First-principles data

formula	case	functional	remark	Si-Br distance in the transition state (breaking bond) [Å]	magnitude of the transition state's imaginary frequency (rigid slab) [cm-1]	net Bader charge on the adsorbate in the transition state [e]	zero-point correction to the forward barrier [eV]
the reaction SiH3Br* → SiH3* + Br* on Si-terminated C54-TiSi2(111) precovered with 17.6 Si per nm²	1.36 nm² cell	rev-vdW-DF2	the layer has a lower arrangement that the search missed; the surface itself rearranges; counts from the reactant's rearranged layer; the search may have missed a lower arrangement of the layer	2.46	96	-0.08	-0.02
splitting of chemisorbed SiH3Br into adsorbed SiH3 and a bromine adatom on Si-terminated WSi2(112) with the tetragonal structure	-	rev-vdW-DF2	-	2.42	128	-0.08	-0.02